1. zinc blende AlN with Mg on 25% of the cation sites and Si on 25% of the cation sites, stress-free, one quasi-random Al24Mg12Si12N48 cell: LDA (remark: not checked against measurements) lattice constant a 4.361 Å
2. CH3NC(CH3)NCH adsorbed on Ni(111): optB88-vdW//rev-vdW-DF2 (remark: the same calculation in rev-vdW-DF2 missed its lab check) ΔEf (vs. CH4(g), NH3(g), H2(g)) 3.93 eV
3. amorphous In-Zn oxide (In:Zn = 1:3), O atom (neighbours In at 2.05 Å (which has 4 O), Zn at 2.12 Å (4 O), Zn at 2.14 Å (5 O), Zn at 2.19 Å (5 O); 2.74 Å from the defect) at an O vacancy (charge 0; the missing O was bonded to 1 In and 3 Zn; nearest metals In at 1.7 Å, Zn at 1.8 Å, Zn at 1.9 Å, Zn at 2.3 Å and Zn at 3.4 Å): r²SCAN (remark: such values missed their lab check; a learned potential made the glass; the sign means little, as η is near 1) ¹⁷O quadrupolar coupling constant C_Q -3.13 MHz, electric-field-gradient (EFG) asymmetry η 0.96
4. RuCp2 adsorbed on TiN(111), with a full layer of NH in the places of the next N, associative (non-dissociative) adsorption at 1.08 nm⁻²: r²SCAN+rVV10 (remark: an idealized termination) shortest nonbonded C···H distance between adsorbate C and surface H 2.49 Å